Calculations on a shorted capacitor of polar (Pca21) ZrO2 (111) between Au(111) electrodes (6 cation planes thick, fcc Au strained to fit the film, abrupt single-domain model, polarization counted from cubic fluorite) with r²SCAN+rVV10 (remark: not checked against measurements; the electrode is strained by up to 6.8%; an electrode reconstructed) yield an internal electric field along the film normal (positive along the polarization) of -2.1 MV/cm. With r²SCAN+rVV10, we obtain for the reaction SiH3(g) + H* → SiH4(g) (abstraction by a radical) at a surface C atom on H-covered diamond(110) (1.07 nm² cell) (remark: this method missed its lab check on barriers) an activation barrier relative to the adsorbed state of 0.51 eV, a saddle-point energy relative to the separated reactants of 0.28 eV, an Ea,rev (from adsorbed products) of 0.34 eV and an overall reaction barrier, maximum energy rise from any state to a subsequent state, including product desorption of 0.51 eV. With HSE06 ΔSCF on r²SCAN+rVV10 geometries, we obtain for a C atom (in C2H6Ga; bonded to 2 H, C and Ga) of the adsorbed product of the step O-GaEt2* → O-GaHEt* + CH2=CH2 (earlier: GaEt3 binds at O-H and loses Et as C2H6) on α-cristobalite SiO2(101) with 4.9 single silanols per nm² (coverage 0.61 per nm²) (remark: its lab check passed, but had no case like this; the product may have lower forms) a binding energy Eb of the carbon 1s level with respect to the vacuum level of the surface without adsorbates (calibrated to one measured line) of 289.56 eV. Calculations on Si on Zr's site next to Si on Zr's site in monoclinic ZrO2 (space group P21/c) (charge +1, spin 1/2, about C1 symmetry, nucleus: Zr with 7 O at 2.04 to 2.37 Å, 2.16 Å from the atom with the most spin) with r²SCAN on HSE06 geometries (remark: the isotropic part is numerically unsure by about 3 MHz; the isotropic part lacks core polarization; in a test radical the isotropic part was over 25% off the all-electron value) yield a ⁹¹Zr isotropic hyperfine coupling constant of 8.52 MHz.